Computed values

- B2CNi2Y (space group No. 139): r2SCAN meta-GGA rms atomic displacement of yttrium per Cartesian direction at 298 K 0.068 Å, rms atomic displacement of nickel per Cartesian direction at 298 K 0.066 Å, rms atomic displacement of boron per Cartesian direction at 298 K 0.079 Å, rms atomic displacement of carbon per Cartesian direction at 298 K 0.074 Å
- Co2Si2Y (space group No. 139): r2SCAN meta-GGA rms atomic displacement of yttrium per Cartesian direction at 298 K 0.065 Å, rms atomic displacement of cobalt per Cartesian direction at 298 K 0.059 Å, rms atomic displacement of silicon per Cartesian direction at 298 K 0.063 Å